Simulation summary

Within HISS, BiMnCuSe3 (010) in P2_1/m (5.9 Å thick layer) (remark: not the ground state) is found to have an electron affinity of 4.44 eV.
Within TM, CuPd3Se6 in R3 is found to have a DOS near E_F (about ±0.4 eV) of 0.443 states/eV per atom.
Within GGA-PBEsol, BiK3As6Se12 in P-3 is found to have a calculated widest band gap in the vicinity of the Fermi level of 1.410 eV and a calculated energy gap between occupied and unoccupied states of 1.410 eV.
The (100) surface of ZrRuAl in Cmcm (4.1 Å film) was studied in GGA-PBEsol, where its calculated band-gap energy equals 0.00 eV.
Sc4Sb3Se in Cmmm was studied in r²SCAN, where its length of lattice vector a equals 8.195 Å, its lattice parameter b equals 11.56 Å and its c equals 4.085 Å.
Within r²SCAN, Ga2ZnPt3Zr3 in Amm2 is found to have a V/N of 17.5 Å^3/atom.
Within PET-OMat-S (machine-learned potential), Pt4Cu in R-3m is found to have a minimum optical phonon frequency ω_min at the Γ point (imaginary modes negative) of 35.93 cm^-1.
A (100)-oriented film of BeCN2 (~9 Å thick, indexed on the ordered crystal's axes, outermost C replaced by Si) was studied in GGA-PBEsol, where its electron affinity equals 4.61 eV.
Within SCAN+rVV10, a neutral Al-on-P antisite defect in ordered AlP0.25As0.75 in I-42m (64-atom supercell, elemental reference states) (remark: doubtful: it includes the strain energy of another functional's geometry) is found to have an E_f of 4.47 eV.
Within r2SCAN+rVV10, the (100) surface of Cd5SSe4 in I-4m2 (4.3 Å film) is found to have an electron affinity of 3.73 eV.
Within GGA-PBEsol, a neutral P vacancy defect (site 3 of 4) in Al2InP3 in R3 (48-atom supercell, elemental reference states) is found to have an E_f of 3.70 eV.
CdSeO4 (100) in Pmn2_1 (6.6 Å thick layer) was studied in GGA-PBEsol, where its E_vac − E_VBM equals 7.88 eV.
NiCo3Fe3 in R3m was studied in SevenNet-l3i5 (machine-learned potential), where its bulk elastic modulus equals 198 GPa.
Within SevenNet-0 (machine-learned potential), Zn2Ca2PS2Cl in Imm2 is found to have a ΔH_f of -1.16 eV per atom.
Within GGA-PBEsol, BiYBa in I4/mmm is found to have a V/N of 36.1 Å^3/atom.
Nb at the Ti position (next to 10 Au) in Au5Ti3 in P4/mmm (doped with 16.7% niobium) was studied in r²SCAN, where its DOS near E_F (about ±0.4 eV) equals 0.617 states/eV per atom, its spin polarization near E_F equals 26.73 %, its M_tot per cell equals 4.808 μ_B and its largest local magnetic moment (spin contribution) equals 0.754 μ_B.
Within r2SCAN+D3(BJ), Sn3Se4S2 in Cm is found to have a calculated band-gap energy of 0.98 eV.
Within r²SCAN, Pd2Ga in P-1 is found to have a length of lattice vector a of 3.874 Å, a lattice parameter b of 4.631 Å, a c of 5.485 Å, a mass density of 10.63 g cm⁻³, a mean nearest-neighbor separation of 2.569 Å and an average distance from Ga to its 12 nearest neighbors of 2.798 Å.
Within GGA-PBEsol, Zr at the Tm position in half-Heusler SnAuTm (1 in every 8 substituted) is found to have a ΔE_sub of 0.26 eV.
Within PBEsol+DMFT, Heusler AlPd2Hf in Fm-3m is found to have a max. long-lived d moment (PM state) of 0.000 μ_B, a largest instantaneous d-electron local moment of 0.782 μ_B and a quasiparticle mass enhancement of 1.015.
Bi at the W position (next to 6 Se) in ordered W0.75Mo0.25Se0.75Te1.25 in P3m1 (1 in every 9 substituted) was studied in r2SCAN+rVV10, where its length of lattice vector a equals 3.525 Å, its c equals 27.38 Å, its ⟨d_NN⟩ (dopant site, 6-fold coordination) equals 2.860 Å and its per-atom volume change ΔV/V_0 equals 3.723 %.
Within GGA-PBEsol, a neutral Mg vacancy in Ba2Mg3Ag in R-3m (24-atom cell, from the pure elements) is found to have an E_f of 0.82 eV.
A neutral N vacancy defect in CaLiN in P4_2/mmc (24 atoms per supercell) was studied in GGA-PBEsol (remark: doubtful: the moment doesn't fit the electron count, so bands are partly filled on this k-mesh), where its M_tot per cell equals 0.778 μ_B and its largest local magnetic moment (spin contribution) equals 0.021 μ_B.
Bi substituting for Nb in NbAu2 in P6/mmm (1 in 9) was studied in r²SCAN, where its DOS near E_F (about ±0.4 eV) equals 0.460 states/eV per atom.
V2K2H3FCl4 in Fmmm was studied in N12 (remark: doubtful: it includes the strain energy of another functional's geometry), where its alloy formation enthalpy from the P4/mmm parent compounds KVF2Cl2 and KVH2Cl2 equals 3.310 meV per atom.
ordered Hf0.2Zr0.8C (110) in I4/mmm (9.3 Å thick layer) was studied in r2SCAN+SOC, where its electron work function equals 3.96 eV.
Hf at the Ca position in PtCuCaGe2 in I-4m2 (1 in every 5 substituted) was studied in optB88-vdW (remark: doubtful: it includes the strain energy of another functional's geometry), where its ΔE_sub equals 1.66 eV.
Within GGA-PBEsol, CdLiRbTe2 in I-4m2 is found to have an effective mass of electrons of 0.15 m0.
NiNbGe in I4/mmm was studied in PET-OMat-S (machine-learned potential), where its G_VRH equals 86.26 GPa, its Young's modulus (Voigt–Reuss–Hill average) equals 222.8 GPa, its elastic constant C11 equals 252.9 GPa, its elastic constant C12 equals 139.2 GPa, its elastic constant C13 equals 127.7 GPa and its elastic constant C33 equals 314.3 GPa.
In at the Cd position (site 3 of 3) in Zn3Cd3SSe5 in P3m1 (1 in every 9 substituted) was studied in r²SCAN, where its length of lattice vector a equals 4.130 Å, its c equals 20.64 Å, its ⟨d_NN⟩ (dopant site, 4-fold coordination) equals 2.647 Å and its per-atom volume change ΔV/V_0 equals 0.920 %.
Cu4Pt3Pd in Im-3m was studied in N12 (remark: doubtful: it includes the strain energy of another functional's geometry), where its ΔH_f equals -0.13 eV per atom.
As at the S position (site 4 of 4) in SnW2S4Se2 in P1 (1 in every 16 substituted) was studied in r2SCAN+rVV10, where its ΔE_sub equals 1.69 eV.